First-principles data

According to HISS, Hf4 N2 O5 [I4cm] has a second-order elastic constant C13 of 133.4 GPa, a second-order elastic constant C33 of 478.2 GPa, a second-order elastic constant C44 of 109.9 GPa, an isotropic Poisson ratio (VRH) of 0.275, a polycrystalline P-wave velocity of 6.370 km/s and a polycrystalline shear wave velocity of 3.551 km/s. At the HSE06+D3(BJ) level, Sn4 Te10 V1 [P-3m1] (-3% uniaxial strain along [11-20]) shows a mean atomic volume of 28.1 Å^3/atom.